formula; symmetry; system; theory; maximum magnetic moment per atomic site [μ_B]; min. on-site moment μ_min (negative if antiparallel to μ_max) [μ_B]; net total of the atom-resolved magnetic moments (24-atom cell) [μ_B]
Rh; Fm-3m; freestanding nanowire (growth direction [111], diameter 0.8 nm), 24 atoms in one repeat length; RPBE on rescaled r2SCAN geometries; 0.50; 0.03; 6.22